{"formula": "InPd₂Ni₂Ac₃La₂", "sg": "#10", "xc": "r2SCAN", "net magnetic moment [μB per atom]": 0.0}
{"formula": "Ta₂CaO₄", "sg": "#187", "xc": "r2SCAN", "net magnetic moment [μB per atom]": 0.0}
{"formula": "LiBiF6", "sg": "P-1", "xc": "HSE06+D3", "net magnetic moment [μB per atom]": 0.0}
{"formula": "HfSnSeS2", "sg": "Pnma", "xc": "r²SCAN+rVV10", "net magnetic moment [μB per atom]": 0.0}
{"formula": "AgCa", "sg": "#63", "xc": "r2SCAN", "net magnetic moment [μB per atom]": 0.0}
{"formula": "SrNi3Rh3As4", "sg": "P-6m2", "xc": "LDA", "net magnetic moment [μB per atom]": 0.0}
{"formula": "SnBaLi₂Te₄", "sg": "#121", "xc": "r²SCAN+rVV10", "net magnetic moment [μB per atom]": 0.0}
{"formula": "ZnPt₂Li", "sg": "#225", "xc": "r2SCAN", "net magnetic moment [μB per atom]": 0.0}
{"formula": "Bi₂Zr₃Mg", "sg": "#115", "xc": "r²SCAN+rVV10", "net magnetic moment [μB per atom]": 0.0}
{"formula": "TaSiTe", "sg": "#129", "xc": "r²SCAN+rVV10", "net magnetic moment [μB per atom]": 0.0}
{"formula": "OsTl₂O₆", "sg": "#136", "xc": "r2SCAN", "net magnetic moment [μB per atom]": 0.0}
{"formula": "BaLa3Ga4", "sg": "Pmmn", "xc": "r²SCAN+rVV10", "net magnetic moment [μB per atom]": 0.0}
{"formula": "RuAsP", "sg": "P21/c", "xc": "r2SCAN", "net magnetic moment [μB per atom]": 0.0}
{"formula": "GaZr₄Si₃", "sg": "#8", "xc": "r2SCAN", "net magnetic moment [μB per atom]": 0.0}
{"formula": "AlMn₆Si", "sg": "#123", "xc": "r2SCAN", "net magnetic moment [μB per atom]": 0.4}
{"formula": "ordered Cs₀.₅Li₀.₅CuSi₂O₆", "sg": "#12", "xc": "r²SCAN+U", "net magnetic moment [μB per atom]": 0.0}
{"formula": "ordered Hf₀.₅Zr₀.₃₇₅Ti₀.₁₂₅O₂", "sg": "#1", "xc": "r2SCAN", "net magnetic moment [μB per atom]": 0.0}
{"formula": "Pd5ZnI", "sg": "P4/mmm", "xc": "r2SCAN", "net magnetic moment [μB per atom]": 0.0}
{"formula": "AlZn₃Pt₄", "sg": "#123", "xc": "r2SCAN", "net magnetic moment [μB per atom]": 0.0}
{"formula": "PbHf₂B₃", "sg": "#164", "xc": "r2SCAN", "net magnetic moment [μB per atom]": 0.0}
{"formula": "Ni₃GeTe₂", "sg": "#194", "xc": "PBEsol", "net magnetic moment [μB per atom]": 0.0}
{"formula": "LiTiRhGe", "sg": "F-43m", "xc": "r2SCAN", "net magnetic moment [μB per atom]": 0.0}
{"formula": "Ti₃TlS₆", "sg": "#12", "xc": "r2SCAN", "remark": "the magnetic order is undecided", "net magnetic moment [μB per atom]": 0.1}
{"formula": "Os₃Ru", "sg": "#59", "xc": "r2SCAN", "net magnetic moment [μB per atom]": 0.0}